Computed values

According to hybrid DFT (HSE06), tetragonal Rb<sub>2</sub>AgBr<sub>7</sub> in I4/mmm has a formation energy of -0.87 eV atom⁻¹. At the optB88-vdW level, Pd8Pb2Bi in C2/m (remark: doubtful: it includes the strain energy of another functional's geometry) shows a formation energy of -0.21 eV atom⁻¹. At the PET-OMAD-S (machine-learned potential) level, tetragonal Au<sub>2</sub>CuIn in I4/mmm shows a mean atomic volume of 16.6 A^3/atom. At the PET-OMat-S (machine-learned potential) level, trigonal Mg<sub>3</sub>Cd<sub>2</sub>ZnSe<sub>6</sub> in P3m1 shows a bulk modulus K of 46 GPa.